According to r²SCAN, La3ZnO in Imma, No. 74 has a calculated energy band gap of 0.00 eV.
At the PBEsol level, Ba4BiInO8 in Cmmm, No. 65 shows a calculated energy band gap of 1.54 eV.